DFT results

- tetragonal CrCu4Se5 (P4/mmm): r2SCAN+rVV10 volume 18 Å^3/atom